Computed values

The etch reaction CuCl(s) + SMe2(g) → CuCl(SMe2)(g) of CuCl (bulk) (F-43m) was studied in rev-vdW-DF2//r²SCAN+rVV10 (remark: only r2SCAN+rVV10 has a lab check's verdict), where its overall reaction energy per atom removed equals 0.30 eV. The reaction Al* + 3 F* + pyridine(g) → Al vacancy + AlF3(py)(g) (py = pyridine) at a top Al atom (originally bonded to 5 F) on amorphous-phase AlF3 (1.39 nm² cell) was studied in ωB97M-V//r²SCAN+rVV10 (remark: not checked against measurements; one site of one small amorphous model), where its overall reaction energy per atom removed equals 2.27 eV. The reaction Ga* + 3 F* + 3 SiI4(g) → GaI3(g) + 3 SiFI3(g) at the added Ga atom (originally bonded to 6 F) on GaF3(01-12) carrying one additional GaF3 formula unit (2.01 nm² cell) was studied in HSE06-D3(BJ)//r²SCAN+rVV10 (remark: r2SCAN+rVV10 missed its lab check on which materials etch), where its overall reaction energy per atom removed equals -0.69 eV. Within r²SCAN+rVV10, the reaction Sn* + 4 F* + 2 SiBr4(g) → Sn vacancy + SnF2Br2(g) + 2 SiFBr3(g) at a top Sn atom (originally bonded to 6 F) on (001) facet of SnF4 (1.65 nm² cell) (remark: this method missed its lab check on which materials etch) is found to have an overall reaction energy per atom removed of 2.30 eV. The reaction Zr* + 4 F* + 3 CH3COOH(g) → Zr vacancy + ZrF(CH3COO)3(g) + 3 HF(g) at a top Zr atom (originally bonded to 6 F) on β-ZrF4 (100) surface (1.54 nm² cell) was studied in RPBE//r²SCAN+rVV10 (remark: r2SCAN+rVV10 missed its lab check on which materials etch), where its overall reaction energy per atom removed equals 1.70 eV. The reaction Cu* + Br* + TMEDA(g) → Cu vacancy + CuBr(TMEDA)(g) (TMEDA = tetramethylethylenediamine) at a top Cu atom (originally bonded to 3 Br) on CuBr(110) (1.78 nm² cell) was studied in ωB97M-V//r²SCAN+rVV10 (remark: not checked against measurements; the whole slab distorted, so it may not be the real surface), where its overall reaction energy per atom removed equals 0.80 eV. Within r²SCAN+rVV10, the reaction Zn* + 2 F* + TMEDA(g) → ZnF2(TMEDA)(g) (TMEDA = tetramethylethylenediamine) at the added Zn atom (originally bonded to 5 F) on ZnF2(110) with one added ZnF2 unit (1.65 nm² cell) (remark: not checked against measurements) is found to have an overall reaction energy per atom removed of 0.62 eV. Within HSE06-D3(BJ)//r²SCAN+rVV10, the reaction In* + 3 F* + Hdmae(g) → In vacancy + InF2(dmae)(g) + HF(g) (dmae = 2-dimethylaminoethoxide) at a top In atom (originally bonded to 6 F) on (01-12) facet of InF3 (1.17 nm² cell) (remark: r2SCAN+rVV10 missed its lab check on which materials etch) is found to have an overall reaction energy per atom removed of 4.01 eV. Within rev-vdW-DF2//r²SCAN+rVV10, the reaction Ba* + 2 F* + HCl(g) → Ba vacancy + BaFCl(g) + HF(g) at a top Ba atom (originally bonded to 7 F) on BaF2(111) (1.48 nm² cell) (remark: r2SCAN+rVV10 missed its lab check on which materials etch) is found to have an overall reaction energy per atom removed of 5.30 eV. Within RPBE//r²SCAN+rVV10, the reaction Pd* + 2 Cl* + HBr(g) → Pd vacancy + PdClBr(g) + HCl(g) at a top Pd atom (originally bonded to 4 Cl) on (110) face of alpha-PdCl2 (1.55 nm² cell) (remark: r2SCAN+rVV10 missed its lab check on which materials etch; another spin state is close in energy) is found to have an overall reaction energy per atom removed of 2.07 eV. The etch reaction SrF2(s) + 2 CH3COOH(g) → Sr(CH3COO)2(g) + 2 HF(g) of SrF2 (bulk) (Fm-3m) was studied in ωB97M-V//r²SCAN+rVV10 (remark: only r2SCAN+rVV10 has a lab check's verdict), where its overall reaction energy per atom removed equals 3.82 eV. The reaction Co* + 2 Cl* + H2(g) → CoHCl(g) + HCl(g) at the added Co atom (originally bonded to 4 Cl) on CoCl2(10-14) carrying one additional CoCl2 formula unit (1.49 nm² cell) was studied in rev-vdW-DF2//r²SCAN+rVV10 (remark: r2SCAN+rVV10 missed its lab check on which materials etch; a structure isn't fully relaxed), where its overall reaction energy per atom removed equals 2.97 eV. The reaction Hf* + 4 F* + 2 HNMe2(g) → Hf vacancy + HfF2(NMe2)2(g) + 2 HF(g) at a top Hf atom (originally bonded to 6 F) on amorphous-phase HfOF2 (1.39 nm² cell) was studied in HSE06-D3(BJ)//r²SCAN+rVV10 (remark: r2SCAN+rVV10 missed its lab check on which materials etch; one site of one small amorphous model), where its overall reaction energy per atom removed equals 4.68 eV. Within HSE06-D3(BJ)//r²SCAN+rVV10, the etch reaction LaCl3(s) + CH3OH(g) → LaCl2(OCH3)(g) + HCl(g) of bulk LaCl3 (P63/m) (remark: only r2SCAN+rVV10 has a lab check's verdict) is found to have an overall reaction energy per atom removed of 4.11 eV. Within HSE06-D3(BJ)//r²SCAN+rVV10, the reaction Hf* + 4 Cl* + SMe2(g) → Hf vacancy + HfCl4(SMe2)(g) at a top Hf atom (originally bonded to 4 O and 3 Cl) on chlorinated monoclinic HfO2(-111), with 9.2 Cl per nm² (1.31 nm² cell) (remark: not checked against measurements; includes the strain of a crowded layer; may include a rearrangement of the surface) is found to have an overall reaction energy per atom removed of 1.04 eV. The reaction Zr* + 4 F* + 4 Al(CH3)3(g) → Zr vacancy + Zr(CH3)4(g) + 4 AlF(CH3)2(g) at a top Zr atom (originally bonded to 6 F) on amorphous-phase ZrF4 (1.39 nm² cell) was studied in ωB97M-V//r²SCAN+rVV10 (remark: r2SCAN+rVV10 missed its lab check on which materials etch; one site of one small amorphous model), where its overall reaction energy per atom removed equals 4.35 eV.